Calculated properties

| Formula | Symmetry | System | Functional | Remark | Result |
|---|---|---|---|---|---|
| GaIn4Hf2 | P4/mbm, No. 127 | neutral gallium interstitial (Ga_i), 28-atom simulation cell | r2SCAN-L | - | average DOS within approximately ±0.4 eV of the Fermi level 0.411 states/eV per atom |
| CrCl3 | - | 2D slab | PBEsol | doubtful | CBM effective mass 3.20 mₑ |
| In3AgP2Te2 | P-4m2, No. 115 | - | PBEsol | - | heat of formation -0.19 eV atom⁻¹ |
| BeAg2SnS4 | I-42m | (100) surface, 5.2 Å film | mBEEF | - | calculated band gap 1.06 eV |
| In3PdMg12 | P4/mmm, No. 123 | neutral boron interstitial (B_i), 32-atom simulation cell | rMS-RPBEl | - | average DOS within approximately ±0.4 eV of the Fermi level 0.402 states/eV per atom |
| AlCoMn2 | F-43m, No. 216 | sodium replacing manganese (NaMn) (next to 4 Co and 4 Mn), 1-in-16 replacement | r2SCAN | - | energy of substitution 2.73 eV |
| Co9WTa2 | - | (0001)-oriented film, ~12 Å thick ({111} of the parent cubic lattice), outermost Co replaced by Ir | HSE06 | - | average DOS within approximately ±0.2 eV of the Fermi level 0.398 states/eV per atom |
| Sn5Ge7 | P3, No. 143 | phosphorus replacing germanium (PGe) (next to 1 Ge and 3 Sn), 1-in-21 replacement | r2SCAN | doubtful | energy of substitution 0.12 eV |